crystal & symmetry & theory & remark & electronic DOS in a window of about ±0.4 eV centered on the Fermi energy [states/eV per atom] \\
\hline
Sn6C5Ge & P3m1 & rev-vdW-DF2 & doubtful & 0.180 \\